First-principles data

Fe₅Co₂Pd (I-4m2), +1.5% equibiaxial strain in (001) | PBEsol | magnetic moment 2.10 μB per atom
YFe₂O₆ (P-31m) | PBEsol | magnetic moment 0.56 μB per atom
W₂MnPtNi₂ (P4mm), -0.8% equibiaxial strain in (100) | SOGGA | magnetic moment 0.00 μB per atom
Co₇Sn (Fm-3m), under uniaxial strain of +2.4% in the [110] direction | TM | magnetic moment 1.33 μB per atom
C8H32B6CrO2 (P21/c), at 4.5 GPa | DD-PBE0 (remark: not the ground state; doubtful: the run may have ended in a false, metastable or unconverged electronic or spin state) | magnetic moment 0.04 μB per atom
VSn₃Se₈ (P-3m1), -2.25% equibiaxial strain in (0001) | rev-vdW-DF2 | magnetic moment 0.09 μB per atom
SrBiFeTiO₆ (R3) | HSE06 (remark: not the ground state) | magnetic moment 0.50 μB per atom
Mg₄MnCd₃S₄Te₄ (Cm), +4.5% strain along [010], no Poisson relaxation | AM05 | magnetic moment 0.31 μB per atom